With DFT (PBEsol), we obtain for monoclinic CClLaN2 (P21/m, monoclinic) (-3.6% equibiaxial strain in (001), other strain components zero) a lowest optical phonon at the zone centre (negative if imaginary) of 85.96 cm⁻¹, a mean electronic relative permittivity of 5.075 and a long-wavelength refractive index (mean over directions) of 2.253.
Calculations on rhombohedral BaBiLaO6Zr (R3, rhombohedral) with HSE06 hybrid DFT yield a calculated smallest direct gap of 4.950 eV and a median energy of the optical transitions of 9.137 eV.
With MS1, we obtain for Ta2V2Si4As3P (I4mm) a density of states within about 0.4 eV of the Fermi level of 0.226 states/eV per atom.
Calculations on monoclinic C10H10F6IN2P (C2/m, monoclinic) with PET-MAD-S 1.6+D3(BJ) (machine-learned potential) yield a formation energy of -0.72 eV/atom.
With PBEsol+SOC, we obtain for Ta4Co3 (P6/mmm) a density of states within about 0.2 eV of the Fermi level of 0.976 states/eV per atom.
With SevenNet-0 (machine-learned potential), we obtain for tetragonal AuNi2Zr5 (P-4m2, tetragonal) an elastic constant C44 of 12.07 GPa, a Poisson's ratio (Hill average) of 0.404, a longitudinal speed of sound in a polycrystal of 4.070 km/s, a transverse speed of sound in a polycrystal of 1.634 km/s and an elastic Debye temperature of 207.5 K.
With HSE06 hybrid DFT, we obtain for zinc blende BeS (F-43m, cubic) (-0.75% biaxial strain parallel to (111)) a lattice constant a of 4.831 Å, a density of 2.419 g/cm³, a mean distance to the nearest neighbour of 2.089 Å, a shortest distance from S to its first shell of neighbours of 2.089 Å, a longest distance from S to its first shell of neighbours of 2.100 Å and a strain normal to the (111) plane of 0.282 %. Experimentally, unstrained BeS (ZnS type, F-43m) has a density of 2.36 g/cm³. Experimentally, unstrained BeS (zinc blende, F-43m) has a = 4.863 Å (298 K, X-ray diffraction).
With DFT (PBEsol), we obtain for tetragonal AlCu5Hg2 (I4/mmm, tetragonal) a bulk modulus of 131 GPa.